Compound & Space group & System & Method & Remark & Energy relative to the unstrained structure [meV/atom] & Mean in-plane stress σ∥ (positive = tensile) [GPa] \\
\hline
orthorhombic Ti5VAg8 & Cmmm & under biaxial strain of -2.4% in the (001) plane & SevenNet-0 (machine-learned potential) & not the ground state & 10.16 & -4.173 \\
rhombohedral Ga6AlAsSb6 & R3m & under biaxial strain of -2% in the (0001) plane & PET-OMAD-S (machine-learned potential) & - & 7.780 & -2.311 \\